Q: What does RPBE at r2SCAN's lattice give for the (Se_P + Hᵢ) complex in cubic InP (F4̄3m) (charge 0, C3v symmetry, local vibrational mode: the 2nd highest of 2 found about its light atoms, a bend or wag of H across its bond to In, 2-fold degenerate)?
A: The harmonic wavenumber (64-site cell, one k-point) is 658 cm-1.

Q: What does rev-vdW-DF2 give for the reaction W(CH3)* → W* + CH3* on Si-terminated tetragonal WSi2(112) precovered with 14.5 Si per nm² (1.24 nm² cell) (remark: this method missed its lab check on clean surfaces' barriers; the surface itself rearranges; the search may have missed a lower arrangement of the layer)?
A: The activation barrier from the adsorbed reactant is 0.62 eV.

Task: estimate the r2SCAN+rVV10 result for the short-circuited Au(111)/Pca2_1-ZrO₂(001)/Au(111) heterostructure (8 cation planes thick, fcc Au strained to fit the film, abrupt single-domain model, polarization counted from cubic fluorite, at the interface that the polarization points toward) (remark: not checked against measurements; an electrode reconstructed; the film reconstructed here).
Answer: areal density of contacts from the film's Zr to the electrode's Au 22.5 per nm², shortest length of contacts from the film's Zr to the electrode's Au 2.89 Å and mean length of contacts from the film's Zr to the electrode's Au 3.25 Å

Q: What does DD-PBE0 on HSE06 geometries give for Cd_Si in β-Si₃N₄ (charge 0, spin 1, about Cs symmetry, nucleus: N with 2 Si at 1.73 Å and 1 Cd at 2.10 Å, with the most spin)?
A: The isotropic ¹⁴N hyperfine coupling a is 12.8 MHz, the axial ¹⁴N hyperfine coupling b (A∥ = a + 2b) is 18.1 MHz, the quadrupole coupling eQVzz/h of ¹⁴N is 4.65 MHz and the net spin on the atom (in its Voronoi cell) is 0.743 electrons.

Task: estimate the r2SCAN result for an O atom (bonded to 1 In and 4 Zn; to 4 Zn without the defect; 2.58 Å from the defect) at interstitial H (charge -1; as H on metal; nearest metals Zn at 1.5 Å, Zn at 1.8 Å, Zn at 2.1 Å, Zn at 2.7 Å and Zn at 3.1 Å) in amorphous In-Zn-O with In:Zn = 1:3 (remark: not checked against measurements; a learned potential made the glass; usually not the lowest form at this charge; without the cell's charged background, about 0.2 eV higher per unit of positive charge; with the core hole its sign may differ).
Answer: initial-state O 1s binding-energy shift (relative to its element's mean in the defect-free film) -0.37 eV and initial-state O 1s binding-energy shift (relative to the same atom without the defect) -0.28 eV

Q: What does HSE06 on r2SCAN geometries give for an O atom (bonded to 3 Ga; 2.30 Å from the defect) at an O vacancy with one H 2.0 Å away (charge -1; as H on metal; the missing O was bonded to 1 In and 2 Ga; the metals nearest to the vacant site are Ga at 1.5 Å, In at 1.6 Å, Ga at 2.3 Å, Ga at 3.3 Å and Zn at 3.6 Å) in a-In–Ga–Zn–O with cation ratio In:Ga:Zn = 1:4:1 (remark: such values missed their lab check; a learned potential made the glass; metals trap two of the electrons, and in HSE06 such forms are almost never as stable as charge +1)?
A: The quadrupole coupling C_Q of ¹⁷O is 7.35 MHz.

Task: estimate the rev-vdW-DF2 result for CH₃CH₂OH(ads) → CH₂CH₂OH(ads) + H(ads) on acetylacetonate-covered Mo(110) (2.3 ligands/nm²) (1.75 nm² cell, acac: acetylacetonate) (remark: this method missed its lab check on clean surfaces' barriers; the layer has a lower arrangement that the search missed; any barrier to entering the layer is left out).
Answer: energy of the transition state relative to the gas-phase reactant -0.11 eV

Q: What does r2SCAN+rVV10 give for layered hexagonal ZnO alloyed with Na and Y (4.17% and 4.17% of the cation sublattice, respectively), flat layers imposed (fully relaxed Zn₄₄Na₂Y₂O₄₈ supercell, one special quasi-random structure) (remark: not checked against measurements)?
A: The energy relative to the wurtzite phase is 84.4 meV per formula unit.